First-principles data

BaSnO2 (space group P21/c, #14)
functional: HSE06
electronic contribution to the dielectric constant: 4.84
refractive index: 2.20
Δn: 0.101
normal-incidence reflectance below the band gap: 0.141
electronic polarizability: 10.6 Å³ per formula unit